Calculated properties

We ran ωB97M-V/SMD//B3LYP-D4 with no outer waters on the hydrated NO3⁻ ion in solution (singlet; ligand, in any protonation state: nitrate) and found that its energy of the highest occupied molecular orbital is -9.760 eV, its lowest unoccupied MO energy (orbital may be spatially diffuse) is 1.329 eV, its solvation free energy (continuum model) is -255.6 kJ/mol and its dipole moment relative to the centre of mass is 0.00 D.
We ran r2SCAN with HSE06 band edges on Li on Ca's site in CaF2 (Fm-3m) (remark: this method missed its lab check on levels) and found that its zero-phonon line for electron capture in charge state 0 is 7.97 eV, its lattice reorganization energy λ (e⁻ capture, initial q = 0) is 3.07 eV, its mean phonon energy of the q → q − 1 electron-capture transition with q = 0 is 49 meV, its HR factor S, lower limit (e⁻ capture, charge state 0) is 63.2, its classical barrier for electron capture by multiphonon emission at a center of charge 0 is 1.95 eV and its photoluminescence linewidth at 300 K for recombination of a conduction-band electron with the defect in charge state 0 is 1.06 eV.
We ran HSE06 hybrid DFT on Pt5ZnP (P4/mmm) (r2SCAN structure) and found that its ballistic-limit conductance per cross-sectional area, current crossing the (001) plane is 0.462 ×10¹⁵ S/m², its ballistic-limit conductance per cross-sectional area, current crossing the (100) plane is 0.477 ×10¹⁵ S/m², its ballistic-limit conductance per cross-sectional area, current crossing the (110) plane is 0.481 ×10¹⁵ S/m², its ballistic-limit conductance per cross-sectional area, current crossing the (101) plane is 0.482 ×10¹⁵ S/m² and its ballistic-limit conductance per cross-sectional area, current crossing the (111) plane is 0.485 ×10¹⁵ S/m².
When ZnO (space group P63mc) doped with 1.2×10²¹ cm⁻³ Sb (2.78% of the Zn sublattice) (r2SCAN cell size and shape kept as before doping, periodically spaced neutral dopants, local point group 3m) is calculated with r2SCAN meta-GGA (remark: not checked against measurements; another form is close in energy, and other methods may prefer it), the spin-orbit correction to the Fermi energy measured from the conduction band minimum of the undoped host with rigid bands at the same electron density is 0.001 eV.
When the band of the Ge-O stretch of OH bonded to Ge and Hf (one mode per cell) at the reacting site after the step O-H* + HfCl4 → O-HfCl3* + HCl on (OH + H)/Ge(100)-(2×1) with one pair on every dimer and all pairs oriented alike along the row (supercell cross-section 1.3 nm²) is calculated with rev-vdW-DF2 (remark: the product may have lower forms), the average length of the stretching bonds is 1.939 angstrom.
When O on N's site next to a vacancy of Al in wurtzite AlN (P63mc) (in its lowest form at each charge) is calculated with HSE06 hybrid DFT (remark: not checked against measurements), the lowest eigenvalue of the elastic dipole tensor in charge state -2, with the Fermi level at the VBM (positive for lattice expansion) is -10.1 eV, the middle eigenvalue of the elastic dipole tensor, charge state -2, E_F at the valence band maximum (positive for lattice expansion) is 13.0 eV and the maximum eigenvalue of the elastic dipole tensor P_ij for q = -2 and E_F = E_VBM (positive = expansive) is 14.8 eV.
We ran HSE06 on r2SCAN geometries on a Zn atom (bonded to 4 O; 3.49 Å from the defect) at interstitial H (charge +1; as a hydroxyl; nearest metals Zn at 2.5 Å, Zn at 2.5 Å, In at 2.5 Å, Ga at 2.8 Å and Ga at 2.8 Å) in a-In–Ga–Zn–O with cation ratio In:Ga:Zn = 4:2:3 (remark: such values missed their lab check; a learned potential made the glass) and found that its QCC C_Q for Zn-67 is 23.5 MHz.
We ran B3LYP-D4/C-PCM on the third transition state in the aqueous cleavage of the Si-O bond of Si(OSiH3)2F-OSiH3 (a cluster model of SiO2) by water (helped by ethylenediamine) (3 further explicit waters, etchant at 1 mol/L, associative path; at this point: Si-O breaks) and found that its Si–O(leaving group) distance is 2.299 angstrom and its magnitude of the unstable-mode frequency is 167 1/cm.
When the gas-phase oxidative addition Rh(C2H4)Cp + H2O → RhH(C2H4)Cp(OH) is calculated with ωB97X-D3(BJ), the oxygen–hydrogen distance across the broken bond in the product is 2.38 angstrom, the BO_Mayer(O–H) of the broken bond in the product is 0.02, the d(Rh–O) of the new bond in the product is 2.00 angstrom, the BO_Mayer(Rh–O) of the new bond in the product is 0.79, the d(Rh–H) of the new bond in the product is 1.53 angstrom and the BO_Mayer(Rh–H) of the new bond in the product is 0.83.
We ran RPBE//rev-vdW-DF2 on surface-bound MoO2(acac) on Mo(110) (acac: acetylacetonate) (remark: the same calculation in rev-vdW-DF2 missed its lab check) and found that its formation energy relative to Mo(s), CH4(g), H2O(g) and H2(g) is 4.22 eV.
We ran DFT (PBEsol) on the band of the torsion of SiH bonded to Ge (mixed with the bend of H bonded to two Si; one mode per cell) at the reacting site after the step SiH3* → SiH* + H2(g) (at two bonded surface atoms (Ge-SiH3 and Ge-H)) on Si(110) covered with hydrogen except at the reacting site (supercell cross-section 1.3 nm²) (remark: not checked against measurements; the product may have lower forms; rough, from few k-points) and found that its absolute IR intensity A per cell (E ∥ surface, both directions summed) is 17 km/mol.
We ran r2SCAN + Landauer transport on the Σ75 (7-51)[11-2] symmetric tilt grain boundary in fcc Au (remark: this method missed its lab check; may include another fault beside the boundary; a lower structure may exist; may depend on the cell's size; the boundary is a wide layer; the boundary changed form in its last relaxation) and found that its resistance-area product is 0.0734 fΩ m², its 1 − T̄ (T̄ = mean electron transmission probability) is 6.16 % and its conductance per area from the Landauer formula is 0.8400 ×10¹⁵ S/m².
We ran scalar-relativistic PBE0 on the W + Bi system (two neutral atoms in free space) (b = 0 trajectory on the lowest electronic state found, as a function of relative translational energy) (remark: not checked against measurements) and found that its minimum internuclear distance at a collision energy of 300 eV is 1.041 angstrom, its minimum internuclear distance at a collision energy of 1000 eV is 0.789 angstrom and its minimum internuclear distance at a collision energy of 3000 eV is 0.594 angstrom.
When an (010)-oriented 180° domain boundary in polar orthorhombic Hf0.5Zr0.5O2, space group Pca2_1 (with the tetragonal pattern kept and the polar layers in register, cations ordered in planes that alternate along c, at +1% biaxial strain across the polar axis) is calculated with LDA on r2SCAN+rVV10 geometries (remark: not checked against measurements), the domain wall energy is 362.1 mJ/m² and the barrier for the whole wall to move one step, with oxygen staying in its cation tetrahedron is 43.1 mJ/m².
When the reaction Mo(CO)6 → Mo(CO)5* + CO at a full inhibitor layer of benzenethiol (bound by PhSH + OH* → C6H5S* + H2O; 2.7 per nm²) on amorphous Al2O3 with 7.2 OH/nm² (simulation cell cross-section 1.11 nm²) is calculated with HSE06-D3(BJ)//r2SCAN+rVV10 (remark: not checked against measurements; one patch of a glass that a learned potential made; the slab has a lower form), the reaction energy from the separated reactants to the adsorbed products is 1.43 eV and the overall reaction energy, separated reactants to separated products is 1.10 eV.
When the Cd + Cs system (two neutral atoms in free space) (lowest-energy electronic solution found, classical scattering integral over the repulsive part of the pair potential, energy as E_CM) is calculated with scalar-relativistic LDA (remark: not checked against measurements), the momentum-transfer cross section at 100 eV is 5.65 Å², the momentum-transfer cross section at 300 eV is 3.62 Å², the momentum-transfer cross section at 1000 eV is 2.07 Å² and the momentum-transfer cross section at 3000 eV is 1.11 Å².
When Fe_Ga in GaN (charge 0, spin 5/2, about C3v symmetry, nucleus: Fe with 4 N at 1.96 to 1.97 Å, part of the defect and with the most spin) is calculated with HSE06 hybrid DFT, the spin-up minus spin-down electron count in the atom's Voronoi cell is 4.136 electrons, the site-projected net spin of s character (PAW sphere) is 0.017 electrons, the l = 1 component of the spin population in the atom's PAW sphere is 0.091 electrons and the d contribution to the site's PAW-sphere spin magnetisation is 3.935 electrons.
We ran r2SCAN-D4//ωB97X-D3(BJ) on the reaction CoF2(NH2)(g) + e⁻ → CoF2⁻(g) + NH2(g) (remark: not checked against measurements) and found that its 0 K thermochemical threshold energy is 0.05 eV.
When an adsorbed gold atom on freestanding single-layer MoS2 (2H phase) under a biaxial tensile strain of 4% is calculated with dielectric-dependent range-separated hybrid r2SCAN, the stable charge state at midgap Fermi level is 0.00 e, the most positive stable charge state is 1 e and the smallest stable q (signed) is 0.00 e.
When gaseous NbO(NH2)3 (name: triamidooxoniobium) is calculated with ωB97X-D3(BJ) (remark: a structure keeps a stray imaginary mode), the Hirshfeld charge on Nb is 0.90 e, the Hirshfeld charge on O is -0.41 e and the sum of Hirshfeld atomic charges within each amido ligand is -0.16 e.
We ran rev-vdW-DF2 on the reaction AlH(CH3)2Cl* → AlH(CH3)Cl* + CH3* on Al/Ni-terminated NiAl(110) (remark: this method missed its lab check; an earlier saddle may be higher) and found that its activation barrier relative to the adsorbed reactant is 0.40 eV.
We ran r2SCAN + Landauer transport on the Σ65 (740)[001] symmetric tilt grain boundary in fcc Rh (remark: this method missed its lab check; may not be converged) and found that its resistance-area product is 0.364 fΩ m², its 1 − T̄ (T̄ = mean electron transmission probability) is 46.1 % and its conductance per area from the Landauer formula is 1.268 ×10¹⁵ S/m².
When a vacancy of O next to interstitial H in α-quartz SiO2 (P3221) (charge 0, spin 1/2, about C1 symmetry, nucleus: H with 1 Si at 1.45 Å, part of the defect, 2.79 Å from the atom with the most spin) is calculated with r2SCAN on HSE06 geometries (remark: this charge is never the stable one), the A_iso(¹H) is 1.37 MHz, the axial component b of the ¹H hyperfine tensor (with A∥ = a + 2b) is 1.53 MHz and the spin-up minus spin-down electron count in the atom's Voronoi cell is 0.002 electrons.
We ran PBEsol (partly with r2SCAN force constants) + T-matrix and Boltzmann transport on Mo_Ga in alpha-Ga2O3 (R-3c) (charge state +3, free-carrier scattering neglected, defect concentration 1 × 10²⁰ cm⁻³) (remark: the same calculation in r2SCAN missed its lab check on dopants that give free carriers; the change in the bonds probably reaches beyond the atoms calculated) and found that its average defect scattering rate of 1.5 THz phonons from mass contrast alone is 0.045 ns⁻¹, its average defect scattering rate of 2 THz phonons from mass contrast alone is 0.17 ns⁻¹, its average defect scattering rate of 3 THz phonons from mass contrast alone is 1.9 ns⁻¹, its average defect scattering rate of 4 THz phonons from mass contrast alone is 11 ns⁻¹, its average defect scattering rate of 6 THz phonons from mass contrast alone is 9.7 ns⁻¹ and its average defect scattering rate of 8 THz phonons from mass contrast alone is 9.7 ns⁻¹.
When a Ga atom (bonded to 4 O; 2.74 Å from the defect) at interstitial H (charge -1; as H on metal; nearest metals In at 1.8 Å, Ga at 2.7 Å, In at 2.8 Å, Ga at 2.9 Å and Ga at 3.1 Å) in amorphous In-Ga mixed oxide with a molar In-to-Ga ratio of 1:1 is calculated with r2SCAN meta-GGA (remark: not checked against measurements; a learned potential made the glass; usually not the lowest form at this charge; without the cell's charged background, about 0.2 eV higher per unit of positive charge; with the core hole its sign may differ), the initial-state Ga 1s core-level binding energy shift relative to the Ga average in the defect-free film is -0.03 eV and the initial-state ΔBE(Ga 1s) vs. the same atom without the defect is -0.06 eV.
We ran LAK on r2SCAN geometries on a Zn atom (bonded to 4 O; to 3 O without the defect; 3.82 Å from the defect) at interstitial H (charge -1; as H on metal; nearest metals Zn at 1.6 Å, Zn at 1.8 Å, In at 2.7 Å, Zn at 3.2 Å and Zn at 3.6 Å) in amorphous InGaZnO4 (cooled at 270 K/ps) (remark: such values missed their lab check; a learned potential made the glass; the structure isn't a minimum in HSE06; usually not the lowest form at this charge) and found that its QCC C_Q for Zn-67 is 47.3 MHz.
When the reaction Ru(C2H5)Cp(CO)2* → Ru(cyclo[CCHCHCHCH])(C2H5)(CO)2* + H* on Ru(0001) precovered with 5.0 O per nm² (cell cross-section 1.59 nm^2) is calculated with r2SCAN+rVV10//rev-vdW-DF2 (remark: the same calculation in rev-vdW-DF2 missed its lab check on clean surfaces' barriers), the activation barrier relative to the adsorbed reactant is 0.41 eV, the transition-state energy relative to the gas-phase reactant is -2.19 eV and the E_TS(covered) − E_TS(clean), both relative to the gas phase is 0.98 eV.
We ran PBEsol on r2SCAN geometries on slip by 1/2[1-10] on the (111) plane in ZnS (F-43m) (slip between the closely spaced atomic planes (glide set)) (remark: not checked against measurements) and found that its unstable stacking fault energy γ_usf with relaxation only normal to the slip plane is 2827 mJ/m².
When the EI fragmentation SiOCl(OH) + e⁻ → [OH]⁺ + SiOCl + 2e⁻ (gas phase) is calculated with ωB97M-V//ωB97X-D3(BJ) (remark: not checked against measurements), the 0 K thermochemical threshold energy is 18.22 eV.
When an In atom (with a share of the trapped electrons; neighbours O at 2.18, 2.19, 2.31 and 2.32 Å; nearest metal In at 2.89 Å; 3.76 Å from the defect) at interstitial H (charge -1; as a hydroxyl; nearest metals Ga at 2.3 Å, Zn at 2.4 Å, Zn at 2.5 Å, Zn at 2.5 Å and In at 3.1 Å) in a-In–Ga–Zn–O with cation ratio In:Ga:Zn = 1:1:2 is calculated with LAK on r2SCAN geometries (remark: such values missed their lab check, which had only other elements; a learned potential made the glass; it may ionize in a larger cell; metals trap two of the electrons, and in HSE06 such forms are almost never as stable as charge +1), the ¹¹⁵In NMR quadrupolar coupling parameter C_Q is -292 MHz and the asymmetry parameter η of the electric field gradient tensor is 0.14.
We ran ωB97X-D3(BJ) on gaseous CoCl2(OH2)⁻ (triplet, in loosely held pieces, anion of: aquadichlorocobalt) and found that its Hirshfeld charge on Co is -0.07 e, its Hirshfeld net atomic charge on each chlorine is -0.42 e, its Hirshfeld N_α − N_β for the Co atom is 1.93 and its Hirshfeld spin population on each Cl atom is 0.04.
When Al–O bond cleavage in the aluminum silicate cluster model Al(OH)2(H2O)–OSi(OH)3 by HF with H3O⁺ in aqueous solution (explicit solvation by 3 extra waters, 1 molar etchant in preassociated form, bond from metal to entering group formed first) is calculated with ωB97M-V/SMD//B3LYP-D4 (remark: this method missed its lab check; includes the metal's uptake of water; the metal may hold too few waters; forms with a further bridge, which can be much lower, were left out), the E_elec(PC) rel. to isolated reactants is -131.5 kJ/mol.